Calculated properties

wurtzite AlN in P6_3mc, Mg–Mg complex (Mg(Al)–Mg(Al)), charge -1, spin 1/2, about Cs symmetry, nucleus: N with 4 Al at 1.88 to 1.90 Å, 2.94 Å from the atom with the most spin, mean of 2 alike; HSE; a_iso(¹⁴N): 1.32 MHz; ¹⁴N anisotropic hyperfine constant b (A∥ = a + 2b): 1.58 MHz; ¹⁴N nuclear quadrupole coupling constant: 0.12 MHz; η_EFG: 0.58; net unpaired spin inside the atomic Voronoi polyhedron: 0.026 electrons; atomic s spin population ρs (PAW sphere): 0.001 electrons